Calculated properties

At the LC-ωPBE-D3(BJ)/SMD//B3LYP-D4 with no outer waters level, the aqueous equilibrium [FeF2(H2O)4] + F⁻ ⇌ [FeF3(H2O)2]⁻ + 2 H2O (remark: the same calculation in ωB97M-V/SMD missed its lab check; the method's mean absolute error on like measurements is 8.8 log units) shows a log stability constant (log₁₀ K) at 25 °C of 8.0.
At the PBE0-D3(BJ)/SMD//B3LYP-D4 with no outer waters level, the aqueous equilibrium [Bi(H2O)8]³⁺ + C6H5O7³⁻ ⇌ [Bi(C6H5O7)(H2O)4] + 4 H2O (ligand, in any protonation state: citrate) (remark: the same calculation in ωB97M-V/SMD missed its lab check; the method's mean absolute error on like measurements is 8.8 log units) shows a log stability constant (log₁₀ K) at 25 °C of 33.2.